{"formula": "CH on S's site in free-standing monolayer 2H-MoS2", "xc": "HSE06", "most stable charge with Fermi level in mid gap [e]": -1, "highest stable charge [e]": 0.00, "lowest stable charge [e]": -1}